Calculated properties

Q: What does DFT-r2SCAN give for monoclinic MnIrZn4 [C2/m, no. 12]?
A: The min. Mn–1NN distance is 2.669 Å and the maximum distance from Mn to its first-shell neighbors is 2.782 Å.

Task: estimate the DFT-PBEsol result for monoclinic Mo6MnFeAl4C4 [Cm, no. 8].
Answer: min. Mn–1NN distance 1.933 Å and maximum distance from Mn to its first-shell neighbors 1.935 Å

Task: estimate the DFT-PBEsol result for Mn5B2 [C2/c].
Answer: min. Mn–1NN distance 2.012 Å and maximum distance from Mn to its first-shell neighbors 2.134 Å